Computed values

1. BaIn2O4 [R-3m, no. 166], in the BaBi2O4 lattice: HSE06+D3 second-order elastic constant C33 133.5 GPa, second-order elastic constant C44 17.60 GPa, VRH Poisson's ratio 0.200
2. Ta3Ru4Ti [I4/mmm, no. 139]: DFT (PBEsol) second-order elastic constant C33 353.8 GPa, second-order elastic constant C44 91.90 GPa, VRH Poisson's ratio 0.342, isotropic aggregate VP 5.342 km/s, vt (polycrystal) 2.617 km/s, Debye temperature from elastic constants 353.6 K
3. V8Pt [I4/mmm]: r2SCAN meta-GGA second-order elastic constant C33 298.1 GPa, second-order elastic constant C44 57.16 GPa, VRH Poisson's ratio 0.354, isotropic aggregate VP 6.039 km/s, vt (polycrystal) 2.870 km/s, Debye temperature from elastic constants 404.8 K
4. KInBiH [P3m1, no. 156]: DFT (PBEsol) second-order elastic constant C33 18.44 GPa, second-order elastic constant C44 11.76 GPa, VRH Poisson's ratio 0.241, isotropic aggregate VP 2.628 km/s, vt (polycrystal) 1.535 km/s, Debye temperature from elastic constants 166.5 K
5. SiP [R-3m]: rev-vdW-DF2 second-order elastic constant C33 39.89 GPa, second-order elastic constant C44 15.74 GPa, VRH Poisson's ratio 0.192
6. RuO4 [I-42m]: r2SCAN+D3(BJ) second-order elastic constant C33 27.76 GPa, second-order elastic constant C44 12.73 GPa, VRH Poisson's ratio 0.211
7. ScTa2Ga4 [I4/mmm]: DFT (PBEsol) second-order elastic constant C33 268.3 GPa, second-order elastic constant C44 74.11 GPa, VRH Poisson's ratio 0.258, isotropic aggregate VP 5.037 km/s, vt (polycrystal) 2.879 km/s, Debye temperature from elastic constants 371.5 K
8. RaAs2O6 [P-31m]: HSE06 hybrid DFT second-order elastic constant C33 170.7 GPa, second-order elastic constant C44 40.30 GPa, VRH Poisson's ratio 0.290, isotropic aggregate VP 5.633 km/s, vt (polycrystal) 3.061 km/s, Debye temperature from elastic constants 422.3 K